{"compound": "Cd3 N2", "space_group": "#167", "method": "MN15-L", "calculated band gap [eV]": 0.00}
{"compound": "C4 N1 Ta5", "space_group": "#166", "method": "PET-OMat-S (machine-learned potential)", "shear modulus (Hill average) [GPa]": 145.4, "Young's modulus (Hill average) [GPa]": 376.9, "elastic constant C11 [GPa]": 503.6, "elastic constant C12 [GPa]": 194.0, "elastic constant C13 [GPa]": 228.9, "elastic constant C33 [GPa]": 460.8}
{"compound": "SiSe2", "space_group": "C2/m", "method": "GGA-PBEsol", "mean distance from the Se site to its 3 nearest neighbours [Å]": 2.474}
{"compound": "Al1 Pt1 Ru1", "space_group": "#63", "method": "MACE-MPA-0 (machine-learned potential)", "volume [Å³ per atom]": 14.3}
{"compound": "Co1 Pt1", "space_group": "#123", "system": "on the lattice of RuPt", "method": "GGA-PBEsol", "mean distance to the nearest neighbour [Å]": 2.701, "mean distance from the Co site to its 12 nearest neighbours [Å]": 2.713}
{"compound": "Hf2S", "space_group": "P63/mmc", "method": "BLYP", "calculated band gap [eV]": 0.00}
{"compound": "C2 Sc2 Ta1", "space_group": "#15", "system": "-2% biaxial strain in the (001) plane", "method": "r²SCAN", "lattice constant a [Å]": 5.474, "lattice constant b [Å]": 9.578, "lattice constant c [Å]": 5.633, "density [g/cm³]": 6.947, "mean distance to the nearest neighbour [Å]": 2.166, "shortest distance from C to its first shell of neighbours [Å]": 2.077}
{"compound": "O2 Y1", "space_group": "#141", "method": "r²SCAN", "reflectance at 589 nm [%]": 48.81, "refractive index at 589 nm": 0.637, "extinction coefficient at 589 nm": 1.517, "refractive index at 193 nm": 1.924, "extinction coefficient at 193 nm": 0.032}